Computed values

## (100) B31 NiSi surface, thickness t = 10.1 Å
DFT (LDA) results
density of states within about 0.2 eV of the Fermi level: 0.422 states/eV per atom

## (010) monoclinic Ti2CoCu surface in P21/m, thickness t = 4.5 Å
DFT-r2SCAN results
density of states within about 0.2 eV of the Fermi level: 1.127 states/eV per atom

## (110) CsCl-type RuSi surface, thickness t = 4.1 Å
DFT (LDA) results
density of states within about 0.2 eV of the Fermi level: 0.822 states/eV per atom

## (10-10) hexagonal Li5Mg surface in P-62m, thickness t = 18.3 Å
DFT-PBEsol results
density of states within about 0.2 eV of the Fermi level: 0.500 states/eV per atom

## orthorhombic ordered Zr0.5Ti0.5Si in Pmn21
DFT-PBEsol results
density of states within about 0.2 eV of the Fermi level: 0.295 states/eV per atom

## monoclinic TiNbGeSi3 in C2
DFT-PBEsol results
density of states within about 0.2 eV of the Fermi level: 0.268 states/eV per atom

## rhombohedral TiZrPTe2 in R3m, free-standing 2D crystal, 2-layer stack
PBE+D3(BJ) results
density of states within about 0.2 eV of the Fermi level: 0.470 states/eV per atom

## hexagonal VSSe in P63mc, free-standing 2D crystal, 2-layer stack
PBE+D3(BJ) results
density of states within about 0.2 eV of the Fermi level: 0.819 states/eV per atom

## (110) tetragonal RuCoPtNi surface in P4mm, thickness t = 5.6 Å
DFT-r2SCAN results
density of states within about 0.2 eV of the Fermi level: 1.139 states/eV per atom
spin polarisation near the Fermi level: -33.22 %
largest spin moment on one atom: 2.099 μB

## SnP in I4mm, (100) surface, 9.7 Å film
DFT-PBE results
remark: doubtful
density of states within about 0.2 eV of the Fermi level: 0.629 states/eV per atom

## (001) orthorhombic WCoB surface in Pnma, thickness t = 9.8 Å
DFT-PBE results
density of states within about 0.2 eV of the Fermi level: 0.637 states/eV per atom

## PdNi3 in Pmmm, (110) surface, 8.3 Å film
DFT-r2SCAN results
density of states within about 0.2 eV of the Fermi level: 1.092 states/eV per atom
spin polarisation near the Fermi level: -74.88 %
largest spin moment on one atom: 0.940 μB

## (100) monoclinic NbReSi4 surface in C2/m, thickness t = 7.9 Å
DFT-PBE results
density of states within about 0.2 eV of the Fermi level: 0.574 states/eV per atom

## (010) monoclinic TiNbAl6 surface in C2/m, thickness t = 9.6 Å
DFT-PBEsol results
density of states within about 0.2 eV of the Fermi level: 0.609 states/eV per atom

## TiNiGe2, film, in (110) orientation,, film thickness ~10 Å, plane indexed on the ordered lattice, Pt replacing the outermost Ni atoms
DFT-PBEsol results
density of states within about 0.2 eV of the Fermi level: 0.643 states/eV per atom

## (010) orthorhombic ordered NiGe0.5Si0.5 surface in Pmn21, thickness t = 5.3 Å
DFT-PBE results
density of states within about 0.2 eV of the Fermi level: 0.810 states/eV per atom